{"formula": "amorphous Si3N4 with 4.3 NH2 and 4.3 NH per nm²", "case": "surface N atom (bonded to 2 H and Si, and to Hf of the adsorbate; 0.1 Å above the adsorbate-free surface's top heavy atom) beside intact adsorbed HfF4, coverage 0.86 per nm²", "xc": "r2SCAN on r2SCAN+rVV10 geometries", "remark": "one small patch, and a learned potential made the glass; the surface is metastable, as it has a lower form", "Bader effective charge of nitrogen in the ground state [e]": -1.65, "Bader atomic charge q(N) in the core-hole final state, hole charge counted [e]": -1.44}
{"formula": "(101) surface of α-cristobalite SiO2 with a single-silanol density of 4.9 nm⁻²", "case": "N atom (in C9H22N3, which has no bond to the surface; bonded to H and 2 C; donating an H bond to O) of reacted N,N'-diisopropyl-N'',N''-dimethylguanidine (turned into C9H22N3 (with H from the slab, with no bond to the surface)), coverage 0.61 × 10¹⁴ cm⁻²", "xc": "r2SCAN on r2SCAN+rVV10 geometries", "remark": "other products may be lower", "Bader effective charge of nitrogen in the ground state [e]": -1.36, "Bader atomic charge q(N) in the core-hole final state, hole charge counted [e]": -1.25, "screening electrons gained by the adsorbate with the core hole (Bader count, which overstates charge transfer)": 0.10}
{"formula": "clean AlN(10-10) surface", "case": "surface N atom (bonded to 3 Al, and to Ga of the adsorbate; 0.1 Å above the adsorbate-free surface's top heavy atom; one of 2 alike) beside reacted GaMe3 (split into CH3Ga (on Al and N) and 2 × CH3 (on Al)), coverage 1.08 × 10¹⁴ cm⁻²", "xc": "r2SCAN on r2SCAN+rVV10 geometries", "remark": "other products may be lower", "Bader effective charge of nitrogen in the ground state [e]": -2.18, "Bader atomic charge q(N) in the core-hole final state, hole charge counted [e]": -1.66, "difference between the highest and lowest initial-state N 1s shifts of like atoms [eV]": 0.05}
{"formula": "amorphous InGaZnO4 with 6.9 OH per nm²", "case": "N atom (in C10H31N5Ta; bonded to 2 C and Ta, and to Ga of the surface) of reacted Ta(NMe2)5 (turned into C10H31N5Ta (with H from the slab, on Ga and O)), coverage 0.86 per nm²", "xc": "r2SCAN on r2SCAN+rVV10 geometries", "remark": "one small patch, and a learned potential made the glass; the surface is metastable, as it has a lower form; other products may be lower", "Bader effective charge of nitrogen in the ground state [e]": -1.26, "Bader atomic charge q(N) in the core-hole final state, hole charge counted [e]": -1.19, "screening electrons gained by the adsorbate with the core hole (Bader count, which overstates charge transfer)": 0.23}
{"formula": "Ru(0001)-p(2×2)-O (θ = 1/4, hcp sites)", "case": "N atom (bonded to 2 C and Sn, and to Ru of the surface; one of 2 alike) of intact adsorbed Sn(NMe2)4, coverage 0.99 × 10¹⁴ cm⁻²", "xc": "r2SCAN on r2SCAN+rVV10 geometries", "remark": "at best metastable, as a reacted form is lower; a bond of the surface opens", "Bader effective charge of nitrogen in the ground state [e]": -1.16, "Bader atomic charge q(N) in the core-hole final state, hole charge counted [e]": -1.17, "screening electrons gained by the adsorbate with the core hole (Bader count, which overstates charge transfer)": 0.74, "difference between the highest and lowest initial-state N 1s shifts of like atoms [eV]": 0.15}